Calculated properties

We ran DD-PBE0 on HSE06 geometries on a defect pair of a substitutional Mg impurity at the Zn site and a substitutional Li impurity at the Zn site (Mg$_\text{Zn}$–Li$_\text{Zn}$) in wurtzite ZnO [No. 186] (charge 0, spin 1/2, about Cs symmetry, nucleus: Zn with 4 O at 1.93 to 2.02 Å, 2.02 Å from the atom with the most spin) (remark: the isotropic part lacks core polarization) and found that its isotropic hyperfine coupling constant of ⁶⁷Zn is -19.6 MHz and its ⁶⁷Zn anisotropic hyperfine constant b (A∥ = a + 2b) is 2.55 MHz.